First-principles data

When tetragonal CaLiSeF (P4/nmm, #129) is calculated with PET-MAD-S 1.6 (machine-learned potential), the cell volume per atom is 17 A^3/atom.

When tetragonal Sr₂RhCdN (strontium rhodium cadmium nitride) (P4/mmm, #123) (+2% strain applied along the [001] axis) is calculated with DFT (LDA), the cell volume per atom is 22 A^3/atom.

When monoclinic WMoP₂As₂ (Cm, #8) (ε_biax = +1.5% in the (010) plane) is calculated with DFT (PBEsol), the cell volume per atom is 16 A^3/atom.

When trigonal Mn₆CN₂ (P3̄1m, #162) (5 GPa) is calculated with DFT (PBEsol), the cell volume per atom is 9 A^3/atom.

When cubic Mg₂Sc₆O (magnesium scandium oxide) (Fm3̄m, #225) (ε_biax = -3% in the (110) plane) is calculated with SCAN+rVV10, the cell volume per atom is 20 A^3/atom.

When cubic Rb₂LiPF₆ (Fm3̄m, #225) is calculated with hybrid DFT (HSE06), the cell volume per atom is 14 A^3/atom.

When tetragonal Ag₂CuNTe₄ (P4̄2₁m, #113) is calculated with r2SCAN+SOC, the cell volume per atom is 26 A^3/atom.

We ran DFT (LDA) on MnNi6Ga (P-6m2) and found that its cell volume per atom is 10 A^3/atom.

We ran DFT (PBEsol) on orthorhombic Al₅As₃Se₃ (Pmm2, #25) and found that its cell volume per atom is 24 A^3/atom.

We ran DFT (PBEsol) on Al4BNP4 (R3m) and found that its cell volume per atom is 16 A^3/atom.

We ran hybrid DFT (HSE06) on Hf3PO (Cmcm) and found that its cell volume per atom is 15 A^3/atom.

We ran r2SCAN+rVV10 on Nb3Mo3PbGe (R3) and found that its cell volume per atom is 17 A^3/atom.